Calculated properties

Calculations on F on O's site in amorphous InGaZnO4 (cooled at 270 K/ps) (at an O site originally bonded to Ga at 1.88 Å, Ga at 1.91 Å, Zn at 2.09 Å, In at 2.28 Å) with HSE06 (relaxed in HSE06) (remark: a learned potential made the glass; not checked against measurements; one site in one model; may include the glass's own relaxation; the ion has left its site, so it's more like an interstitial near a neutral vacancy; includes a lasting rearrangement of the glass) yield a (+1/-1) charge transition level below the CBM of -0.60 eV.